oxygen vacancy with an added fluorine atom near the interface of monoclinic HfO2(001) deposited on amorphous SiO2, interface 2, 0.5 Å deep in the monoclinic HfO2 / hybrid DFT (HSE06) (remark: one site in one model; includes a wider rearrangement of the stack; not checked against measurements) / binding energy (positive if bound) relative to interstitial F 4.7 Å into the amorphous SiO2 (Fermi level at the VBM of monoclinic HfO2): 3.75 eV / binding energy (positive if bound) relative to interstitial F 4.7 Å into the amorphous SiO2 (Fermi level at mid-gap of monoclinic HfO2): 3.75 eV / binding energy (positive if bound) relative to interstitial F 4.7 Å into the amorphous SiO2 (Fermi level at the CBM of monoclinic HfO2): 2.24 eV